Computed values

| crystal | symmetry | system | method | remark | result |
|---|---|---|---|---|---|
| HfSiO4 | I41/amd | Al on Si's site next to F on O's site | r²SCAN | Al_Si–F_O(-2) has rearranged away from the named sites; the host may rearrange around Al_Si–F_O(-2) | (−2/0) defect level above the top of the valence band 5.57 eV |
| BiNbO4 | P-1 | - | r²SCAN | - | heat of formation -2.30 eV/atom |